DFT results

We ran PBEsol on Mo2H [I41/amd, tetragonal] (in the V2H lattice) and found that its average nearest-neighbor distance ⟨dNN⟩ is 1.847 Å and its mean first-shell distance at the Mo site is 1.847 Å. We ran r²SCAN on cubic BaZrO3 [Pm-3m] (+2% uniaxial strain along [001], other dimensions held) and found that its average nearest-neighbor distance ⟨dNN⟩ is 2.285 Å, its shortest bond length from O to its first coordination sphere is 2.103 Å and its longest O–neighbour distance in the first coordination sphere is 2.145 Å. When LaSb2O4Cl [P4/mmm, tetragonal] (in the LuSb2O4Cl lattice) is calculated with r²SCAN, the average nearest-neighbor distance ⟨dNN⟩ is 2.304 Å and the average distance from the La site to its 8 nearest neighbors is 2.438 Å. When CaInGe [P3m1, trigonal] (in the BaInGe lattice) is calculated with r²SCAN, the average nearest-neighbor distance ⟨dNN⟩ is 2.941 Å and the average distance from the Ca site to its 12 nearest neighbors is 3.742 Å.